Calculated properties

SnGe2C (space group R3m), at 6 GPa; PET-OMat-S (machine-learned potential); volume 18.7 Å³/atom